Calculated properties

[PBEsol] pristine Ir(111), band of the bend of CH bonded to two C and Ru (the 5th highest in wavenumber of 6 such; 2 modes per cell) at the reacting site after the step RuCp2 → Ru(C5H5)* + C5H5*, 1.0 nm² cell (remark: not checked against measurements; the product may have lower forms): out-of-plane IR intensity per cell = 0.1 km/mol
[LAK on r²SCAN geometries] amorphous In-Ga-Zn oxide (In:Ga:Zn = 2:1:3), O atom (bonded to 3 In and 1 Zn; 2.61 Å from the defect) at an O vacancy holding two H (charge 0; as two H on metals; the missing O was bonded to 4 In; nearest metals In at 2.2 Å, In at 2.3 Å, In at 2.4 Å, In at 2.8 Å and Zn at 3.0 Å) (remark: such values missed their lab check; a learned potential made the glass; the sign means little, as η is near 1): ¹⁷O NMR quadrupolar coupling parameter C_Q = -1.97 MHz
[a mean-field microkinetic model on optB88-vdW//rev-vdW-DF2 (worse than guessing on published processes)] thermal atomic layer deposition of NiAl from Ni(CO)4 followed by AlH(CH3)2 on the Al-terminated NiAl(100) surface, doses: 10 Pa for 2 s then 100 Pa for 10 s, with 5 s purges (remark: this model missed its lab check; growth from the precursor alone may be false; the model has no sink for the precursor's carbon, so any that stays limits growth; saturation is unsure, as dense layers rebuild the surface; unlimited, CVD-like growth from an endless supply of gas, off the film's composition, with solid C favoured; the co-reactant alone keeps depositing its own metal; the precursor alone deposits more if its residues can form a compound): net Al growth per cycle at 200 °C = 9800 atoms/nm², net Ni growth per cycle at 200 °C = 1.1 atoms/nm²
[rev-vdW-DF2//r²SCAN+rVV10] Au(111) + 1.1 F/nm² (adsorbed on the bare surface), reaction HF(g) → F(surface) + 1/2 H2(g), 0.87 nm² cell (remark: r2SCAN+rVV10 missed its lab check): mean ΔE_rxn from zero up to this coverage = 0.96 eV
[r²SCAN] Mo3Si [Pm-3n], Cd migration by the vacancy mechanism, on Mo's site, paired with a vacancy of Mo, rich limits set by the pure elements or spontaneous vacancies, ignoring other compounds (remark: this method missed its lab check; an upper bound; diffusion in real samples may be far faster): activation energy for diffusion including vacancy formation in the molybdenum-rich limit = 4.19 eV, activation energy for diffusion including vacancy formation in the silicon-rich limit = 3.75 eV
[r²SCAN on HSE06 geometries] alpha-Al2O3 [R-3c], La on Al's site next to interstitial H, charge 0, spin 1/2, about C1 symmetry, nucleus: O with 4 Al at 1.87 to 1.97 Å and 1 H at 2.02 Å, 2.02 Å from the atom with the most spin (remark: this charge is never the stable one): ¹⁷O nuclear quadrupole coupling e²Qq/h = 2.23 MHz, spin density integrated over the atom's Voronoi cell = 0.058 electrons
[r²SCAN on HSE06 geometries] Ge, Ti interstitial defect (Ti(i)), at the measured lattice, charge +1, spin 3/2, about Td symmetry, nucleus: Ge with 4 Ge at 2.44 to 2.52 Å and 1 Ti at 2.88 Å, 2.88 Å from the atom with the most spin, mean of 6 alike: spin density integrated over the atom's Voronoi cell = 0.104 electrons
[PBEsol on r²SCAN geometries] NbC [No. 225], Na interstitial defect (Na(i)) (remark: not checked against measurements; the ideal crystal is unstable in this method; it pushes an atom of C off its site): solution energy of Na relative to bulk Na = 9.11 eV
[HSE06 on r²SCAN geometries] amorphous In-Ga-Zn-O (In:Ga:Zn = 3:1:1), O atom (bonded to 2 In, 1 Ga and 1 Zn; 3.18 Å from the defect) at interstitial H (charge -1; as H on metal; nearest metals In at 1.9 Å, In at 1.9 Å, Ga at 3.2 Å, Ga at 3.3 Å and Ga at 3.3 Å) (remark: such values missed their lab check; a learned potential made the glass; usually not the lowest form at this charge): ¹⁷O NMR quadrupolar coupling parameter C_Q = 2.74 MHz
[HSE06] InGaZnO4 [No. 10], vacancy–H complex (v(In)–H(i)), with its cations ordered, on the In site with 6 O neighbours at a mean 2.19 Å, net spin 2 μB at charge +2 and 1 μB at charge +1 (remark: the same atoms are lower as another defect; from an extrapolated curve; such values missed their lab check): reorganization energy in charge state +2, from the optimized geometry of charge state +1 = 1.44 eV
[optB88-vdW//rev-vdW-DF2] reaction SiH2Cl2* → SiH2Cl* + Cl* on Si-terminated MnP-type RhSi(011) (axes b < a < c) precovered with 12.6 Si per nm², 1.58 nm² cell (remark: not checked against measurements; the surface itself rearranges; the search may have missed a lower arrangement of the layer): energy of reaction with all species adsorbed separately = -0.84 eV
[LAK on r²SCAN geometries] amorphous In-Ga mixed oxide with a molar In-to-Ga ratio of 1:5, O atom (bonded to 1 In and 2 Ga; 2.91 Å from the defect) at an O vacancy (charge +2; the missing O was bonded to 1 In and 2 Ga; nearest metals Ga at 2.1 Å, Ga at 2.4 Å, In at 2.5 Å, Ga at 3.6 Å and Ga at 3.6 Å) (remark: such values missed their lab check; a learned potential made the glass; includes a lasting rearrangement of the glass): ¹⁷O NMR quadrupolar coupling parameter C_Q = 3.93 MHz